IrRh4 (I4/m, no. 87), (110) slab, 12.7 Å film by r2SCAN → surface energy σ 2.80 J/m^2